Calculated properties

LDA run on 8-formula-unit SrTiO3 perovskite supercell with 4 Ca substituted for Sr, one quasi-random cell, (001) film at +3% biaxial strain, space group Pm (remark: not checked against measurements; for one orientation of the dopants) finished: mean in-plane stress σ_∥ (tension positive) = 5.9 GPa
r2SCAN+rVV10 run on unsupported (101) nanosheet comprising 8 cationic layers of orthorhombic Pbcn-HfO2, indexed on a 4.9 × 5.7 × 5.2 Å cell, with 3 H2O taken up on each face per 41 Å² cell (remark: not checked against measurements; sensitive to the arrangement of H) finished: absolute difference in E_vac between the top and bottom surfaces = 0.00 eV, shift in bulk-based ionization potential from the bare-slab value (averaged over both surfaces) = -0.32 eV
ωB97X-D3(BJ) run on gaseous SiH2(PMe3)⁺, doublet, cation of: dihydrido(trimethylphosphine)silicon finished: zero-point vibrational energy = 3.574 eV
r2SCAN + Landauer transport run on interstitial C at the Σ11 (113)[1-10] symmetric tilt grain boundary in fluorite CoSi2, 1.07 solute atoms per nm² (remark: this method missed its lab check on pure metals' clean boundaries; may not be converged) finished: segregation-induced change in GB specific resistance = 0.12 fΩ m², resistance-area product = 2.11 fΩ m², mean electron reflection probability = 62.8 %, area-normalized Landauer conductance = 0.2983 ×10¹⁵ S/m²
PBE0-D3(BJ)//ωB97X-D3(BJ) run on reaction SiH3(OCH2CF3)(g) + e⁻ → SiH2(OCH2CF3)⁺(g, rearranged) + H⁻(g) + e⁻ (remark: not checked against measurements) finished: minimum energy thermochemically required for the reaction at 0 K = 9.73 eV
r2SCAN+rVV10 + harmonic transition-state theory on rescaled rev-vdW-DF2 geometries and vibrations run on inward migration of fluorine at the Al/Co-terminated (110) surface of CoAl, 1.5 F atoms/nm², from its most stable site on the surface to that up to 2.15 Å deep (remark: not checked against measurements; the slab may have a lower magnetic state) finished: rate constant at 200 °C expressed as log₁₀(k/s⁻¹) = -34.7, rate constant at 300 °C expressed as log₁₀(k/s⁻¹) = -26.5, rate constant at 400 °C expressed as log₁₀(k/s⁻¹) = -20.8
ωB97X-D3(BJ) run on gaseous SbCl2(OMe)⁻, doublet, anion of: dichloro(methoxo)antimony finished: charge on the Sb atom from Hirshfeld population analysis (HPA) = 0.24 e, Hirshfeld charge on each Cl atom = -0.47 e, net Hirshfeld charge on the methoxide ligand = -0.31 e, Hirshfeld spin population ρ_spin(Sb) = 0.81, Hirshfeld spin population per Cl atom = 0.06, Hirshfeld spin population on the methoxo ligand = 0.06
r2SCAN run on oxygen interstitial (O_i) in amorphous Ga-Zn oxide with Ga:Zn = 1:5, charge 0, as a peroxide ion, with O bonded to Zn at 1.93 Å, Zn at 2.08 Å, and O bonded to Zn at 1.94 Å, Zn at 1.98 Å (remark: a learned potential made the glass) finished: internuclear separation of the bonded O–O pair = 1.512 Å, ω_max of the defect (harmonic, host fixed) = 836 1/cm, mean Bader atomic charge Q_B of the specified O atoms = -0.71 e
r2SCAN+rVV10 run on adsorbed PH3 on amorphous Al2O3 at an OH coverage of 7.2 groups per nm², coverage 0.90 per nm², intact (remark: one small patch, and a learned potential made the glass; the surface is metastable, as it has a lower form) finished: E_def(surface) = 0.19 eV, adsorbate deformation energy = 0.04 eV, interaction energy of the strained adsorbate and surface in the distortion/interaction analysis = -0.73 eV, nonlocal dispersion contribution to the adsorption energy = -0.16 eV, zero-point energy change upon adsorption (ΔZPE) = 0.07 eV, highest harmonic wavenumber of the adsorbate = 2452 1/cm
r2SCAN+rVV10//rev-vdW-DF2 run on reaction RuH2(PF3)4(g) + 1/2 [AlCl3]2(g) + 1/2 H2(g) → RuAl(s) + 4 PF3(g) + 3 HCl(g) (remark: this method missed its lab check, putting depositions too far uphill) finished: ΔE_el for the reaction = 5.63 eV, reaction free energy ΔG(T = 200 °C, p_i = 1 bar for each gas) = 1.75 eV, reaction free energy ΔG(T = 300 °C, p_i = 1 bar for each gas) = 1.00 eV, reaction free energy ΔG(T = 400 °C, p_i = 1 bar for each gas) = 0.27 eV
r2SCAN-D4//ωB97X-D3(BJ) run on NiF + H⁺ + 2e⁻ channel in the electron ionization of gas-phase NiHF (remark: not checked against measurements; an electronic state is unsure) finished: minimum energy thermochemically required for the reaction at 0 K = 16.57 eV
r2SCAN+rVV10 run on H2 on Si0.5Ge0.5(100) whose Si–Ge dimers carry OH on Si and H on Ge, alternating sides along the row, coverage 0.82 per nm², intact (remark: one random arrangement of the alloy) finished: d_min(H_ads···O_surf), nonbonded = 2.54 Å, largest change in d(H–H) from the free to the adsorbed molecule = 0.004 Å
HSE06+D3(BJ)//r2SCAN+rVV10 run on Ni_4/ML-WS2 (ML = monolayer), lowest form found, unreacted with the surface (remark: the same calculation in r2SCAN+rVV10 missed its lab check) finished: per-atom atomization energy of the supported cluster, to free atoms and the bare surface = 2.32 eV, binding energy relative to separate adsorbed clusters of 2 and 2 atoms (positive if bound) = 0.42 eV
PBEsol ΔSCF on r2SCAN+rVV10 geometries run on clean Ru(0001), O atom (bonded to Mo, and to Ru of the surface; one of 2 alike) of intact adsorbed MoO2Cl2, coverage 0.99 per nm² (remark: its lab check passed, but had no case like this; partly dissociated, with a bond stretched by over 18%; at best metastable, as a reacted form is lower) finished: O 1s binding energy (referenced to the Fermi level, calibrated to one measured line) = 530.04 eV
transition-state theory on optB88-vdW//r2SCAN+rVV10 run on clean Mo(110), reaction MoO2Cl2 → MoO2Cl2* (between the inhibitors) at a full inhibitor layer of hexafluoroacetylacetone (enol) (bound by Hhfac → C5HO2F6* + ½ H2; 2.6 per nm²), 1.54 nm² cell, gas at 10 Pa (remark: not checked against measurements; from a constrained structure, not a true saddle; the inhibitors move aside, over an unknown barrier; the top may be a constrained point on the way into the layer; with estimated vibrations) finished: Arrhenius activation energy E_a with the adsorbed state as initial state, T = 400 °C = 1.19 eV, log10[k(400 °C)/s⁻¹] for the adsorbed precursor state reacting = 3.3, log10(k_−1/s⁻¹) for the reverse step at 400 °C = -5.4, log10 of the reaction probability per surface collision at 400 °C = -10.9
ωB97X-D3(BJ) run on gaseous GaCl2Br, name: bromodichlorogallium finished: harmonic normal-mode frequency no. 1 of 6 counted from the lowest = 103 1/cm, harmonic normal-mode frequency no. 2 of 6 counted from the lowest = 120 1/cm, harmonic normal-mode frequency no. 3 of 6 counted from the lowest = 134 1/cm, harmonic normal-mode frequency no. 4 of 6 counted from the lowest = 309 1/cm, harmonic normal-mode frequency no. 5 of 6 counted from the lowest = 442 1/cm, harmonic normal-mode frequency no. 6 of 6 counted from the lowest = 479 1/cm
TASK on r2SCAN geometries run on germanium (space group Fd-3m) with a substitutional tin concentration of 1.4×10²¹ atoms/cm³ (3.12 at.%), periodic array of neutral dopants, at the undoped r2SCAN lattice, no spin-orbit coupling, conduction band edge taken at L (remark: not checked against measurements) finished: ratio of free-carrier concentration in the host bands to dopant concentration = 0.00
r2SCAN-D4//ωB97X-D3(BJ) run on the gas-phase dissociation Ni(CO)2(CNMe) → Ni(CO)(CNMe) + CO, CNMe: methyl isocyanide (remark: not checked against measurements) finished: BDE(0 K) = 1.78 eV
B2GP-PLYP-D3(BJ)//ωB97X-D3(BJ) run on the gas-phase dissociative ionization e⁻ + Ta(NtBu)Br → TaBr⁺ + NtBu + 2 e⁻ (remark: not checked against measurements; a ground state's spin is unsure) finished: minimum energy thermochemically required for the reaction at 0 K = 13.66 eV
r2SCAN run on InGaZnO4 (amorphous, quench rate = 270 K/ps), In atom (bonded to 6 O; 3.94 Å from the defect) at an O vacancy (charge +2; the missing O was bonded to 1 In, 1 Ga and 2 Zn; nearest metals In at 2.2 Å, Ga at 2.4 Å, Zn at 2.4 Å, Zn at 2.5 Å and In at 3.6 Å) (remark: such values missed their lab check, which had only other elements; a learned potential made the glass) finished: ¹¹⁵In C_Q = 258 MHz, asymmetry parameter η of the electric field gradient tensor = 0.21
r2SCAN ΔSCF on r2SCAN+rVV10 geometries run on clean Ir(111), surface Ir atom (bonded to 9 Ir, and to Si of the adsorbate; 0.1 Å above the adsorbate-free surface's top heavy atom; one of 3 alike) beside reacted Si2Cl6 (split into Cl2Si (on Ir), Cl3Si (on Ir) and Cl (on Ir)), coverage 0.98 per nm² (remark: its lab check passed, but had no case like this; other products may be lower) finished: Ir 4f7/2 binding energy (referenced to the Fermi level, calibrated to one measured line) = 60.47 eV, XPS chemical shift of Ir 4f7/2 from the substrate component = -0.34 eV, Ir 4f7/2 CLS in the initial-state approximation, relative to the substrate peak = -0.51 eV, final-state component of the Ir 4f7/2 CLS (referenced to the substrate line) = 0.17 eV
r2SCAN+rVV10 with spin–orbit coupling run on NH at the S site of a free-standing CdI2-type (1T) HfS2 monolayer (remark: such values missed their lab check) finished: transition level ε(2+/0) measured from the VBM = -0.80 eV, transition level ε(2+/0) measured down from the CBM = 2.36 eV, (+2/0) charge transition level relative to the vacuum level = -7.44 eV
HSE06 on r2SCAN+rVV10 geometries run on non-polar orthorhombic (Pbcn) Hf0.5Zr0.5O2 with Zn on 3.12% of the cation sites and compensating vacancies on 1.56% of the O sites, stress-free, one quasi-random Zr16Hf15ZnO63 cell (remark: not checked against measurements) finished: relative energy with respect to the ferroelectric Pca2_1 phase = 38.9 meV per formula unit
scalar-relativistic Hartree-Fock run on free pair of neutral phosphorus and tellurium atoms, lowest electronic state found, spin-unrestricted (remark: unlike r2SCAN's) finished: difference between the numbers of majority- and minority-spin electrons at 0.4 Å = 3
ωB97M-V//r2SCAN+rVV10 run on bare m-ZrO2(-111) surface, etch step *ZrCl + *O + HCl(g) → *ZrCl-Cl + *O-H (HCl splitting its H-Cl bond; once the site has reacted with 1 HCl), 1.33 nm² cell (remark: not checked against measurements) finished: reaction energy with the separated reactants as the zero of energy = -0.87 eV
a collision-limit estimate on CCSD(T)//PBE0-D3(BJ) run on gas-phase reaction GeCl3(NHMe) → GeCl3 + NHMe (remark: not checked against measurements) finished: log10 of the upper-bound first-order rate constant (s⁻¹) in the high-pressure limit at 200 °C = -18.0, log10 of the upper-bound first-order rate constant (s⁻¹) in the high-pressure limit at 300 °C = -11.6, log10 of the upper-bound first-order rate constant (s⁻¹) in the high-pressure limit at 400 °C = -7.0
r2SCAN+rVV10 run on Hf0.5Zr0.5O2 in the tetragonal P42/nmc structure with Er replacing 6.25% of the cations, charge-balanced by vacancies on 1.56% of the O sites, clamped to the polar phase's (001) plane at +2% biaxial strain, in its own lowest orientation, one quasi-random Hf15Zr15Er2O63 cell (remark: the tetragonal cell is distorted, and is tetragonal only on average) finished: theoretical density = 7.945 g/cm³, effective polar-mode frequency = 343 1/cm
PBE0-D3(BJ)//ωB97X-D3(BJ) run on dissociative electron capture by gaseous WH2F4 to give WHF4⁻ and atomic hydrogen (remark: not checked against measurements) finished: minimum energy thermochemically required for the reaction at 0 K = -0.18 eV
CCSD(T)//ωB97X-D3(BJ) run on the gas-phase dissociative electron attachment e⁻ + GaCl3(PH3) → GaCl2(PH3)⁻ (as loosely held pieces) + Cl (remark: not checked against measurements) finished: minimum energy thermochemically required for the reaction at 0 K = 1.62 eV
RPBE//PBE0-D3(BJ) run on gas-phase reaction Si2Cl6 → 2 SiCl3 (remark: not checked against measurements) finished: ΔH_298K of reaction = 250.7 kJ mol⁻¹
harmonic transition-state theory on rev-vdW-DF2 run on the reaction N(CH3)2* → CH3NCH2* + H* on Si-terminated TaSi2(10-12) (remark: this method missed its lab check on barriers) finished: log₁₀ of the forward rate constant k_f (s⁻¹) at 200 °C = -0.4, log₁₀ of the forward rate constant k_f (s⁻¹) at 300 °C = 2.1, log₁₀ of the forward rate constant k_f (s⁻¹) at 400 °C = 3.9, log10 of the reverse rate coefficient in s⁻¹ per surface site at 300 °C, for unit coverages of the reacting species = 3.1
rev-vdW-DF2//r2SCAN+rVV10 run on amorphous SiO2 surface bearing 4.1 OH groups per nm², reaction O-H* + AlMe2(OiPr) → O-AlMe(OiPr)* + CH4 (AlMe2(OiPr) = isopropoxodimethylaluminium), 1.45 nm² cell (remark: not checked against measurements; one patch of a glass that a learned potential made; the gaseous product is hardly bound there; the slab has a lower form) finished: ΔE_rxn (separated reactants → adsorbed products) = -2.19 eV